DFT results

Within optB86b-vdW, La2ZnPtO6 (space group R-3) is found to have a mean electron mass of 1.29 electron masses.

Mn2Pb3Se2Te3 (space group R3m) was studied in revPBE0 (remark: not the ground state), where its calculated band gap equals 1.45 eV.